Crystal & System & Method & Remark & Result \\
\hline
a-In-Ga-Zn-O (In:Ga:Zn = 2:2:1) containing an H_i defect & simulation cell of 168 atoms, sample ID 6, Fermi level at the conduction band bottom, energies vs. ½H$_{2}$ & r²SCAN & a learned potential made the glass; not checked against measurements; includes a lasting rearrangement of the glass & minimum formation energy across sites in the -1 charge state (O–H configuration with two electrons trapped nearby) 0.08 eV \\
an O vacancy in amorphous In-Ga-Zn oxide (In:Ga:Zn = 1:1:2) & 162-atom sample no. 3, Fermi level at the conduction band minimum, against ½O2 & DD-PBE0 & a learned potential made the glass; not checked against measurements & minimum formation energy among the sites for charge +2 2.81 eV; minimum formation energy among the sites for charge 0 2.51 eV \\
O-vacancy defect in low-density a-InGaZnO$_{4}$ (4.75 g cm⁻³) & simulation cell of 168 atoms, sample ID 8, Fermi level at the conduction band bottom, energies vs. ½O$_{2}$ & HISS & a learned potential made the glass; not checked against measurements & minimum formation energy among the sites for charge 0 2.78 eV \\
H interstitial in amorphous Ga-Zn-O (Ga:Zn = 2:1) & simulation cell of 168 atoms, sample ID 3, Fermi level at the conduction band bottom, energies vs. ½H$_{2}$ & HSE06 (relaxed in HSE06) & a learned potential made the glass; not checked against measurements & minimum formation energy among the sites for charge +1 -0.48 eV; formation energy of the charge -1 defect at its most stable site, with only hydrides counted in the -1 state 0.25 eV \\
a-In-Ga-Zn-O (In:Ga:Zn = 5:1:3) containing an H_i defect & simulation cell of 168 atoms, sample ID 6, Fermi level at the conduction band bottom, energies vs. ½H$_{2}$ & r²SCAN & a learned potential made the glass; not checked against measurements; the trap may ionise in a larger cell & minimum formation energy across sites in the -1 charge state (O–H configuration with two electrons trapped nearby) 0.52 eV \\
oxygen vacancy in amorphous indium–gallium–zinc oxide (In:Ga:Zn atomic ratio 2:1:2) & simulation cell of 161 atoms, sample ID 5, Fermi level at the conduction band bottom, energies vs. ½O$_{2}$ & HISS & a learned potential made the glass; not checked against measurements; corrected for the glass's own relaxation & minimum formation energy among the sites for charge +2 2.81 eV \\
oxygen vacancy in amorphous indium–gallium–zinc oxide (In:Ga:Zn atomic ratio 2:1:3) & simulation cell of 162 atoms, sample ID 3, Fermi level at the conduction band bottom, energies vs. ½O$_{2}$ & r²SCAN & a learned potential made the glass; not checked against measurements & minimum formation energy among the sites for charge 0 2.96 eV \\
a-In-Ga-Zn-O (In:Ga:Zn = 4:2:3) containing an H_i defect & simulation cell of 168 atoms, sample ID 2, Fermi level at the conduction band bottom, energies vs. ½H$_{2}$ & HSE06 (relaxed in HSE06) & a learned potential made the glass; not checked against measurements & minimum formation energy among the sites for charge +1 -1.36 eV; formation energy of the charge -1 defect at its most stable site, with only hydrides counted in the -1 state 0.46 eV; minimum formation energy across sites in the -1 charge state (O–H configuration with two electrons trapped nearby) 0.29 eV \\
oxygen vacancy in amorphous indium–zinc oxide (In:Zn atomic ratio 5:1) & simulation cell of 174 atoms, sample ID 2, Fermi level at the conduction band bottom, energies vs. ½O$_{2}$ & HSE06 (relaxed in HSE06) & a learned potential made the glass; not checked against measurements & minimum formation energy among the sites for charge 0 2.05 eV \\
oxygen vacancy in amorphous indium–gallium oxide (In:Ga atomic ratio 1:1) & simulation cell of 180 atoms, sample ID 2, Fermi level at the conduction band bottom, energies vs. ½O$_{2}$ & HSE06 & a learned potential made the glass; not checked against measurements; corrected for the glass's own relaxation & minimum formation energy among the sites for charge +2 2.33 eV \\
a-In-Sn-Zn-O (In:Sn:Zn = 3:1:2) containing an H_i defect & simulation cell of 145 atoms, sample ID 4, Fermi level at the conduction band bottom, energies vs. ½H$_{2}$ & HSE06 (relaxed in HSE06) & a learned potential made the glass; not checked against measurements & minimum formation energy among the sites for charge +1 -1.13 eV; formation energy of the charge -1 defect at its most stable site, with only hydrides counted in the -1 state 1.07 eV; minimum formation energy across sites in the -1 charge state (O–H configuration with two electrons trapped nearby) -0.10 eV \\
interstitial H in amorphous In-Ga-Zn oxide (In:Ga:Zn = 3:2:1) & 174-atom sample no. 1, Fermi level at the conduction band minimum, against ½H2 & HISS & a learned potential made the glass; not checked against measurements; includes a lasting rearrangement of the glass & minimum formation energy across sites in the -1 charge state (O–H configuration with two electrons trapped nearby) -0.29 eV \\